DFT results

Compound, Symmetry, Case, Method, Remark, Result
HfN (hafnium nitride), "Fm-3m, cubic", "bound Ar–vacancy pair, with the vacancy on the N site,, 6 Hf and 12 N around the argon atom", r2SCAN, -, partial charge on argon from Bader analysis -0.39 e; Ar Bader volume 14.9 Å³
the gas-phase protolysis Ga(CH3)I2 + HI → GaI3 + CH4, -, -, transition-state theory with Eckart tunneling on r2SCAN-D4//ωB97X-D3(BJ), the same calculation in ωB97M-V missed its lab check on rates, log10 of the bimolecular rate constant in cm³/(molecule·s) at 100 °C (high-pressure limit) -18.8; log10 of the bimolecular rate constant in cm³/(molecule·s) at 200 °C (high-pressure limit) -17.8; log10 of the bimolecular rate constant in cm³/(molecule·s) at 300 °C (high-pressure limit) -17.1; log10 of the bimolecular rate constant in cm³/(molecule·s) at 400 °C (high-pressure limit) -16.6